Computed values

Formula	Symmetry	System	Method	Remark	Surface energy [J/m²]
(100) CaGe3 surface	I4/mmm	7.6 Å film	r²SCAN	-	0.47
(11-20) Pd3AuSn6 surface	R-3m	6.6 Å film	r²SCAN	-	0.73
(0001) Ba3RhC3N3 surface	P63/m	5.7 Å film	HISS	doubtful: it includes the strain energy of another functional's geometry	0.53
(100) Pt7Ga2Sn surface	I4/mmm	8.1 Å film	HSE	doubtful: it includes the strain energy of another functional's geometry	1.67